Stillinger-Weber (force field) gives wurtzite CdS (P6$_3$mc, #186) (uniaxial strain ε = +2.4% along [0001]) an E$_{strain}$ of 4.897 meV/atom and a uniaxial normal stress (compression negative) of 2.627 GPa.
revTPSS gives rock-salt AlAs (Fm$\bar{3}$m, #225) an electronic DOS in a window of about ±0.2 eV centered on the Fermi energy of 0.373 states/eV per atom and a Fermi velocity averaged over the Fermi surface of 7.418 10⁵ m/s.
PBEsol gives LiAgAsCl (Pmmn, #59) an average volume per atom of 20 Å³/atom.
r2SCAN gives TaHfC (P3m1, #156) a theoretical density of 13.80 g cm⁻³, a nearest-neighbor distance averaged over all atoms of 2.225 Å, a lattice parameter along the a axis of 3.177 Å, a c of 5.112 Å and a Hf-site bond length averaged over the 3 nearest neighbours of 2.275 Å.
Experiment gives unstrained TiO2 (anatase, I41/amd) an electron mass of 1 m_e (approximate). PBEsol predicts that rutile TiO2 (P42/mnm) (-2% biaxial strain in the (001) plane) (remark: doubtful) has a CBM effective mass of 0.84 m_e.
PBEsol gives Cu$_2$InGaO$_4$ (P2/m, #10) (remark: doubtful) a total (electronic + ionic) dielectric constant of 10.
PET-OMat-S (machine-learned potential) predicts that Co2CrSi (Fm-3m) has a min. optical phonon freq. at Γ (imag. as negative) of 230.6 cm⁻¹.
MACE-MPA-0 (machine-learned potential) gives Pt$_2$PAsSe$_6$ (Cm, #8) (remark: doubtful: it includes the strain energy of another functional's geometry) a formation energy per atom of -0.2 eV/atom.
When unstrained CaH2O2 (portlandite, P-3m1) is measured, the density is 2.26 g/cm³. When unstrained CaH2O2 (portlandite, cadmium iodide type, P-3m1) is measured, a = 3.593 Å. PBE+D3(BJ) predicts that CaH2O2 (P-3m1) (+4.5% biaxial strain in the (0001) plane) has a lattice parameter along the a axis of 3.749 Å, a c of 4.640 Å, a theoretical density of 2.178 g cm⁻³, a nearest-neighbor distance averaged over all atoms of 1.264 Å and a strain perpendicular to the (0001) plane of -2.451 %.
PBEsol predicts that HfZr$_2$TiO$_8$ (P$\bar{4}$m2, #115) (pressurized to 16 GPa) has a lattice parameter along the a axis of 3.464 Å, a c of 9.956 Å, a theoretical density of 7.463 g cm⁻³, a nearest-neighbor distance averaged over all atoms of 2.016 Å, a shortest Hf nearest-neighbour distance of 2.035 Å and a maximum distance from Hf to its first-shell neighbors of 2.035 Å.
PBEsol gives a sheet of Ge2SSe a lattice parameter along the a axis of 3.849 Å, a unit cell dimension b of 4.036 Å, a nearest-neighbor distance averaged over all atoms of 2.444 Å and a thickness between the outermost atoms of 2.494 Å.
GW (G0W0 from PBE) predicts that Na3As-type Li$_3$P (under biaxial strain of +1% in the (11$\bar{2}$0) plane) has a computed direct band gap of 2.921 eV.